1. Fe2Co [P-3m1], -1.2% biaxial strain in the (0001) plane: DFT (PBEsol) density of states within about 0.2 eV of the Fermi level 0.743 states/eV per atom, mean Fermi velocity 3.767 10⁵ m/s, spin polarisation near the Fermi level -39.32 %, largest spin moment on one atom 2.478 μB, magnetocrystalline anisotropy (positive for an easy axis) 0.089 meV/atom, magnetocrystalline anisotropy per volume (positive for an easy axis) 1.315 MJ/m³